compound & symmetry & theory & result \\
\hline
Rb$_{2}$TeF$_{4}$Br$_{2}$ & I4/mmm, tetragonal & SCAN0 & theoretical band gap 3.90 eV \\
Y-Pd-In compound YPdIn & P$\bar{6}$2m, hexagonal & TM & density of states within about 0.4 eV of the Fermi level 0.607 states/eV per atom \\